Computed values

amorphous In-Ga-Zn oxide (In:Ga:Zn = 1:2:1), O atom (bonded to 1 In and 2 Ga; 3.65 Å from the defect) at an O vacancy (charge 0; the missing O was bonded to 1 In and 2 Ga; nearest metals Ga at 1.4 Å, Ga at 1.5 Å, In at 3.3 Å, In at 3.4 Å and Ga at 3.5 Å) by HSE06 on r²SCAN geometries (remark: such values missed their lab check; a learned potential made the glass; includes a lasting rearrangement of the glass; the sign means little, as η is near 1) -> ¹⁷O QCC (C_Q) 5.52 MHz
Te-substituted GaAlAs2 (P-4m2, 3.12% of As atoms replaced, dopant density 6.8×10²⁰ cm⁻³), ordered alloy, periodic array of neutral dopants, at the undoped r2SCAN lattice, no spin-orbit coupling by LAK on r²SCAN geometries (remark: the same calculation in HSE06 missed its lab check) -> BM shift (undoped host, RBA, same electron density n) 0.254 eV, electron optical mass (pristine host, rigid-band model, same carrier concentration) 0.354 m_e, unscreened plasma energy E_p for an equal density of conduction electrons in the frozen band structure of the undoped crystal 1.63 eV